Computed values

- triclinic GeIr<sub>4</sub>LaSb<sub>9</sub>Sn<sub>2</sub> (space group P1): r2SCAN+rVV10 ρ 9.65 g/cm3, energy relative to competing phases 4 meV per atom, cohesion energy 4.67 eV atom⁻¹
- rhombohedral Ba<sub>2</sub>P<sub>8</sub>Y<sub>9</sub> (space group R-3m): r2SCAN+rVV10 ρ 4.31 g/cm3, energy relative to competing phases 30 meV per atom, cohesion energy 5.35 eV atom⁻¹, N(E<sub>F</sub>) 0.31 per eV per atom
- tetragonal Cu<sub>2</sub>O<sub>2</sub>Zn (space group I4/mmm): DFT (r2SCAN) ρ 4.19 g/cm3, energy relative to competing phases 160 meV per atom
- rhombohedral O<sub>3</sub>SbSc (space group R-3): vdW-DF-cx ρ 4.45 g/cm3, energy relative to competing phases 56 meV per atom
- rocksalt SSc (space group Fm-3m): DFT (r2SCAN) ρ 3.61 g/cm3, energy relative to competing phases 15 meV per atom, N(E<sub>F</sub>) 0.51 per eV per atom [experiment: density 3.66 g/cm³ (NaCl type, 298 K)]
- honeycomb IrLi<sub>2</sub>O<sub>3</sub>: r2SCAN+rVV10 ρ 7.97 g/cm3, energy relative to competing phases -5 meV per atom, cohesion energy 4.82 eV atom⁻¹
- 2H-LiNbS<sub>2</sub>: r2SCAN+rVV10 ρ 4.33 g/cm3, energy relative to competing phases 34 meV per atom, cohesion energy 5.13 eV atom⁻¹
- tetragonal CeO<sub>16</sub>Zr<sub>7</sub> (space group P-42m): DFT (r2SCAN) ρ 4.85 g/cm3, cohesion energy 7.38 eV atom⁻¹